crystal	space group	system	method	remark	result
Tm5PdGe2	Cmcm	interstitial N	revTPSS	in a cell of 16 atoms	binding energy for single-N insertion 3.41 eV; volume change on inserting one N atom -6.2 Å³
Sr3ThAl8	Pmma	interstitial N	r2SCAN meta-GGA	-	binding energy for single-N insertion 1.84 eV; volume change on inserting one N atom 8.7 Å³; difference in total cell magnetic moment (with minus without one interstitial N atom) 0.00 Bohr magnetons
HfZr2Ni2	C2/m	interstitial N	r2SCAN meta-GGA	-	binding energy for single-N insertion 4.37 eV; volume change on inserting one N atom -0.3 Å³
orthorhombic Ga4Sn3Ti10	Pmma, orthorhombic	N_i defect	r2SCAN meta-GGA	-	binding energy for single-N insertion 4.08 eV; volume change on inserting one N atom -1.8 Å³; difference in total cell magnetic moment (with minus without one interstitial N atom) 0.10 Bohr magnetons
Ho2ScNi2	R-3	interstitial N	r2SCAN meta-GGA	4f moments left out	binding energy for single-N insertion 3.68 eV; volume change on inserting one N atom -3.5 Å³; difference in total cell magnetic moment (with minus without one interstitial N atom) 0.00 Bohr magnetons
LiSc4Al3	P4/mmm	interstitial N	r2SCAN meta-GGA	in a cell of 16 atoms	binding energy for single-N insertion 3.63 eV; volume change on inserting one N atom 2.2 Å³
Zr20Pd3Ge9	P63/mcm	interstitial N	r2SCAN meta-GGA	-	binding energy for single-N insertion 4.26 eV; volume change on inserting one N atom -2.6 Å³; difference in total cell magnetic moment (with minus without one interstitial N atom) 0.00 Bohr magnetons
trigonal GaSc2Zr	P-3m1, trigonal	N_i defect	r2SCAN meta-GGA	-	binding energy for single-N insertion 3.64 eV; volume change on inserting one N atom 5.3 Å³; difference in total cell magnetic moment (with minus without one interstitial N atom) -1.2 Bohr magnetons
monoclinic Mg3Si2Y4	P2/m, monoclinic	N_i defect	r2SCAN meta-GGA	-	binding energy for single-N insertion 3.01 eV; volume change on inserting one N atom -0.9 Å³; difference in total cell magnetic moment (with minus without one interstitial N atom) 0.00 Bohr magnetons
orthorhombic AcAl8Ba3	Pmma, orthorhombic	N_i defect	r2SCAN meta-GGA	-	binding energy for single-N insertion 2.18 eV; volume change on inserting one N atom 9.5 Å³; difference in total cell magnetic moment (with minus without one interstitial N atom) 0.00 Bohr magnetons
ScZr2Ni2	R-3	interstitial N	r2SCAN meta-GGA	-	binding energy for single-N insertion 4.19 eV; volume change on inserting one N atom -1.0 Å³; difference in total cell magnetic moment (with minus without one interstitial N atom) 0.00 Bohr magnetons
monoclinic Mg3Sc4Si2	P2/m, monoclinic	N_i defect	r2SCAN meta-GGA	-	binding energy for single-N insertion 3.19 eV; volume change on inserting one N atom 0.5 Å³; difference in total cell magnetic moment (with minus without one interstitial N atom) 0.05 Bohr magnetons
Lu2ScSi2	P4/mbm	interstitial N	r2SCAN meta-GGA	-	binding energy for single-N insertion 3.58 eV; volume change on inserting one N atom 0.6 Å³; difference in total cell magnetic moment (with minus without one interstitial N atom) -0.43 Bohr magnetons
monoclinic Ge2ScTiY2	Cm, monoclinic	N_i defect	r2SCAN meta-GGA	-	binding energy for single-N insertion 4.13 eV; volume change on inserting one N atom 0.2 Å³; difference in total cell magnetic moment (with minus without one interstitial N atom) -1.13 Bohr magnetons
hexagonal Cr2Si3Ti3	P63/mcm, hexagonal	N_i defect	r2SCAN meta-GGA	-	binding energy for single-N insertion 4.31 eV; volume change on inserting one N atom 0.5 Å³; difference in total cell magnetic moment (with minus without one interstitial N atom) 0.00 Bohr magnetons